First-principles data

[r2SCAN] orthorhombic Sr₂Au₃Sb (strontium gold antimonide) (space group #44): volume = 27 Å³/atom
[AMSET (on r²SCAN's bands)] β-NaFeO2-type MgN₂Si: mobility of electrons in the photodiode = 343.2 cm²/(V s), mobility of holes in the photodiode = 32.0 cm²/(V s)
[r²SCAN with independent particles and HSE06's gap, at long wavelengths] tetragonal ordered Cd₀.₂Zn₀.₈Se (space group #119): long-wave birefringence by independent particles = 0.008, long-wave refractive index by independent particles = 2.47
[r2SCAN] hexagonal NbCrSi (niobium chromium silicide) (space group #189): density = 6.52 g/cm³, energy above competing phases = 29 meV/atom, cohesive energy = 5.33 eV/atom, states at Fermi level = 0.48 per eV per atom [lab value: density 6.6 g/cm³ (Fe2P type, direct density measurement)]
[r²SCAN+U] V3MoO6 (space group R3): calculated Kane energy of the transition across the least direct gap = 0.00 eV, calculated height of the onset of absorption above the band gap = 0.41 eV, birefringence at 589 nm = 0.178, refractive index at 589 nm = 2.65
[r2SCAN] Li3LuCl6 (space group C2): magnetic moment = 0.0 μB/atom
[r2SCAN] B2 PtZr: shear modulus = 18 GPa, Young's modulus = 51 GPa
[r2SCAN] cubic Tl₂TcCl₆ (thallium technetium chloride) (space group #225): volume = 27 Å³/atom
[Boltzmann equation in r²SCAN+rVV10] monoclinic Ca₂CdSe₃ (calcium cadmium selenide) (space group #9): share of the lattice thermal conductivity that is tunnelling between modes at 300 K by the Boltzmann equation in r2SCAN = 9.43 %, ratio of the lattice thermal conductivity in r2SCAN with dispersion forces at 300 K in the best direction to that in the worst = 1.22, lattice thermal conductivity in r2SCAN with dispersion forces at 300 K in the worst direction = 1.56 W/(m K), mean width of the phonons, as a share of their frequency, in r2SCAN with dispersion forces at 300 K = 2.4 %, mean lattice thermal conductivity at 300 K by the Boltzmann equation in r2SCAN = 1.75 W/(m K)
[r2SCAN] tetragonal intermetallic Fe₇Ni₃ (space group #123), (0 0 1) slab: surface energy = 2.5 J/m2
[HSE06, with a core hole and no reference] tetragonal K₂V₃O₈ (potassium vanadium oxide) (space group #100), element: O: mean O 1s binding energy with a core hole in HSE06 = 528.36 eV
[HSE06] rhombohedral CdGaSSb (space group #160): lattice thermal conductivity along a at 300 K by the Boltzmann equation in HSE06 = 11.95 W/(m K), lattice thermal conductivity along b at 300 K by the Boltzmann equation in HSE06 = 11.95 W/(m K), lattice thermal conductivity along c at 300 K by the Boltzmann equation in HSE06 = 10.78 W/(m K), free path beyond which half of the heat is carried at 300 K by the Boltzmann equation in HSE06 = 156.7 nm, mean lattice thermal conductivity with one isotope of each element at 300 K by the Boltzmann equation in HSE06 = 11.79 W/(m K), share of the heat-carrying phonons' scattering that is by four-phonon collisions at 300 K by the Boltzmann equation in HSE06 = 15.1 %